Q: What does HSE06 give for interstitial carbon (C_i) in diamond (carbon) (charge +1, spin 1/2, about D2 symmetry, nucleus: C with 4 C at 1.49 to 1.55 Å, 2.23 Å from the atom with the most spin, mean of 4 alike)?
A: The carbon-13 contact hyperfine coupling is 26.1 MHz, the dipolar part of the ¹³C hyperfine interaction, (A∥ − A_iso)/2 is 4.13 MHz, the local spin population from Voronoi analysis is 0.031 electrons, the spin-up minus spin-down s occupation in the atom's PAW sphere is 0.004 electrons and the PAW-sphere p spin population of the atom is 0.019 electrons.

Task: estimate the r²SCAN on HSE06 geometries result for an interstitial boron atom (B_i) in 4H-carborundum (P63mc, No. 186) (4H polytype, charge +2, spin 1/2, about C3v symmetry, nucleus: C with 4 Si at 1.88 to 1.90 Å, 4.22 Å from the atom with the most spin, mean of 3 alike) (remark: in a test radical the isotropic part was over 25% off the all-electron value).
Answer: carbon-13 contact hyperfine coupling 26.3 MHz and dipolar part of the ¹³C hyperfine interaction, (A∥ − A_iso)/2 2.46 MHz